With ωB97M-V//ωB97X-D3(BJ), we obtain for the gas-phase dissociative electron attachment e⁻ + Hf(SiH3)(OMe)3 → Hf(SiH3)(OMe)2⁻ + OCH3 (remark: not checked against measurements) an Eth (thermochemical, 0 K) of 4.86 eV. With r²SCAN-D4//ωB97X-D3(BJ), we obtain for ion-pair production in the gas phase (e + Al(O2CH)3 → Al(O2CH)2⁺ + O2CH⁻ + e) (remark: not checked against measurements) an Eth (thermochemical, 0 K) of 8.69 eV. With PBE0-D3(BJ)//ωB97X-D3(BJ), we obtain for the gas-phase dissociative ionization e⁻ + SiH3(StBu) → SiH3⁺ + StBu + 2 e⁻ (remark: not checked against measurements) an Eth (thermochemical, 0 K) of 11.74 eV. Calculations on the Si(OH)3⁻ + Cl dissociation channel of electron attachment to an isolated SiCl(OH)3 molecule with r²SCAN-D4//ωB97X-D3(BJ) (remark: not checked against measurements) yield an Eth (thermochemical, 0 K) of 3.86 eV. With PBE0-D3(BJ)//ωB97X-D3(BJ), we obtain for ion-pair production in the gas phase (e + GeF2(NH2) → NH2⁺ + GeF2⁻ + e) (remark: not checked against measurements) an Eth (thermochemical, 0 K) of 11.69 eV. Calculations on the gas-phase dissociative electron attachment e⁻ + Hacnac → acnac + H⁻ (parent molecule: 4-methylamino-3-penten-2-one, acnac: the neutral radical of the 4-methylamino-3-penten-2-onato ligand) with B2GP-PLYP-D3(BJ)//ωB97X-D3(BJ) (remark: not checked against measurements) yield an Eth (thermochemical, 0 K) of 3.62 eV. Calculations on the gas-phase ion-pair formation e⁻ + PCl2(NHMe) → PCl2⁻ + NHMe⁺ (rearranged) + e⁻ with CCSD(T)//ωB97X-D3(BJ) (remark: not checked against measurements) yield an Eth (thermochemical, 0 K) of 7.66 eV. Calculations on the gas-phase dissociative electron attachment e⁻ + AlMe2(NMe3) → AlMe(NMe3) + CH3⁻ with ωB97M-V//ωB97X-D3(BJ) (remark: not checked against measurements) yield an Eth (thermochemical, 0 K) of 2.15 eV.